Compound & Space group & System & Theory & Remark & E$_{form}$ [eV] \\
\hline
rhombohedral Ag$_2$BiBr$_6$Na & No. 146 & neutral interstitial H atom, pure-element reservoirs, 30-atom supercell & DFT-LDA & doubtful: it includes the strain energy of another functional's geometry & 1.30 \\
tetragonal In$_3$PtTi$_{12}$ & No. 123 & neutral Ti vacancy (site 4 of 5), pure-element reservoirs, 32-atom supercell & DFT (r2SCAN) & - & 1.62 \\
tetragonal ordered Hf$_{0.8}$Zr$_{0.2}$C & No. 139 & neutral Hf vacancy (site 2 of 2), pure-element reservoirs, 50-atom supercell & DFT (PBEsol) & - & 9.66 \\
orthorhombic ordered In$_{0.5}$Al$_{0.5}$P$_{0.25}$As$_{0.75}$ & No. 38 & neutral As vacancy (site 1 of 2), pure-element reservoirs, 32-atom supercell & MACE-MPA-0 (machine-learned potential) & - & 2.42 \\
tetragonal NiRh$_2$Ti & No. 123 & neutral Ni-on-Ti antisite defect, pure-element reservoirs, 32-atom supercell & r²SCAN+rVV10 & - & 3.14 \\
Ta2Mo3 & I4/mmm & neutral Mo-on-Ta antisite, 25-atom cell, Mo-rich & hybrid DFT (HSE06) & doubtful: it includes the strain energy of another functional's geometry & -0.15 \\
trigonal AlBN$_2$ & No. 156 & neutral B vacancy, pure-element reservoirs, 36-atom supercell & SevenNet-l3i5 (machine-learned potential) & - & 3.89 \\
Chevrel-phase Mo$_6$NaSe$_8$ & - & neutral Se vacancy (next to 4 Mo), pure-element reservoirs, 30-atom supercell & PET-OMAD-S (machine-learned potential) & - & 2.92 \\